Calculated properties

β-Si₃N₄(0001) surface with 6.0 OH groups and 6.0 NH groups per nm², etch step (*N)2Si(OH)2 + H2O(g) + H2O(g) → (*N)Si(OH)3 + *NH + H2O(g) (H2O breaking the Si-N back bond, with a second H2O as the proton's relay; once the site has reacted with 1 H2O; the site also has a dative bond to *NH2), 1.50 nm² surface cell by r²SCAN+rVV10 (remark: the saddle covers only part of the step; the surface is metastable, as it has a lower form; charges from the smooth valence density) → AIM atomic charge of the reacting Si at the TS geometry 3.16 e, AIM atomic charge of the reacting N at the TS geometry -2.15 e